{"compound": "C5FeO5", "space_group": "C2/c", "system": "at a pressure of 2 GPa", "method": "rVV10", "CBM effective mass [m₀]": 4.40}
{"compound": "Cd5OTe4", "space_group": "I-4m2", "system": "-1.2% uniaxial strain along [001]", "method": "r2SCAN", "CBM effective mass [m₀]": 0.08}
{"compound": "Ba2GaNbO6", "space_group": "P4/mmm", "system": "-2.4% uniaxial strain along [100]", "method": "TASK", "remark": "doubtful", "CBM effective mass [m₀]": 0.46}
{"compound": "RhAuRb2F6", "space_group": "Fm-3m", "method": "TASK", "CBM effective mass [m₀]": 0.65}
{"compound": "TlKO", "space_group": "C2/m", "system": "uniaxial [010] strain of -3.6%", "method": "LDA", "CBM effective mass [m₀]": 0.38}
{"compound": "Sn2Cd2MgS5", "space_group": "R-3m", "method": "r2SCAN", "CBM effective mass [m₀]": 0.24}
{"compound": "Sr2TeI2", "space_group": "R-3m", "method": "r²SCAN+D3(BJ)", "CBM effective mass [m₀]": 0.63}
{"compound": "C5H10CdN4O4S2", "space_group": "P2_12_12_1", "method": "HSE06+D3(BJ)", "remark": "doubtful", "CBM effective mass [m₀]": 4.86}
{"compound": "C5H12Cl2N4OZn", "space_group": "P-1", "system": "at 1.5 GPa", "method": "mTASK", "remark": "doubtful", "CBM effective mass [m₀]": 4.90}
{"compound": "monoclinic WMgO4", "system": "uniaxial [010] strain of -0.5%", "method": "r2SCAN", "CBM effective mass [m₀]": 2.42}
{"compound": "V2ZnCaO7", "space_group": "C2", "method": "PBEsol", "remark": "doubtful", "CBM effective mass [m₀]": 1.99}
{"compound": "Mg2TeCl2", "space_group": "P-3m1", "method": "HSE06+D3(BJ)", "CBM effective mass [m₀]": 0.38}
{"compound": "UO3", "space_group": "P6/mmm", "method": "WC", "remark": "doubtful", "CBM effective mass [m₀]": 1.80}
{"compound": "wurtzite MgTe", "space_group": "P6_3mc", "system": "+5.4% shear, axes [1-100] and [11-20]", "method": "r2SCAN", "CBM effective mass [m₀]": 0.19}
{"compound": "Ag4TeF2", "space_group": "I4/mmm", "method": "rev-vdW-DF2", "CBM effective mass [m₀]": 0.38}
{"compound": "SrZnSi2O6", "space_group": "R-3", "method": "r²SCAN+D3(BJ)-ATM", "CBM effective mass [m₀]": 0.54}